Task: estimate the MACE-MPA-0 (machine-learned potential) result for YHf2 (R-3m).
Answer: bulk elastic modulus 82 GPa

Task: estimate the PBEsol result for YAgSi (P63mc).
Answer: bulk elastic modulus 98 GPa

Q: What does PET-OMat-S (machine-learned potential) give for LiCaP (P-6m2)?
A: The bulk elastic modulus is 46 GPa.

Q: What does PBEsol give for ZnSn5 (Cmmm)?
A: The bulk elastic modulus is 55 GPa.

Q: What does SevenNet-0 (machine-learned potential) give for Pb3SeO4I2 (Amm2)?
A: The bulk elastic modulus is 25 GPa.

Task: estimate the PET-OMat-S (machine-learned potential) result for LaLuS2 (R3m).
Answer: bulk elastic modulus 83 GPa

Q: What does PBEsol give for CuAl2AsSe2 (I-4m2)?
A: The bulk elastic modulus is 73 GPa.

Task: estimate the MACE-MPA-0+D3(BJ) (machine-learned potential) result for Y2ScInN4 (Pmmm).
Answer: bulk elastic modulus 175 GPa

Task: estimate the rVV10 result for Ir2SnGeSe8 (P-1).
Answer: bulk elastic modulus 46 GPa

Experimentally, MgH2 (TiO2 type, P42/mnm) has a bulk modulus of 45 GPa.
Q: What does r2SCAN give for cotunnite-type magnesium dihydride?
A: The bulk elastic modulus is 65 GPa.

Q: What does SG4 give for Mg3Pt2In (P4/mmm)?
A: The bulk elastic modulus is 82 GPa.

Q: What does SevenNet-0 (machine-learned potential) give for Ta7Ir (I4/mmm)?
A: The bulk elastic modulus is 215 GPa.